Simulation summary

hydroxyl-terminated α-Al₂O₃(0001) at a bridging OH coverage of 15.3 nm⁻², Al atom (in CH3AlCl; bonded to C and Cl, and to 3 O of the surface) of the adsorbed product of the step O-H* + AlMe2Cl → O-AlMeCl* + CH4, at a coverage of 0.73/nm² by PBEsol ΔSCF on r2SCAN+rVV10 geometries (remark: its lab check passed, but had no case like this; the product may have lower forms) → XPS chemical shift of Al 2p3/2 from the substrate component 0.34 eV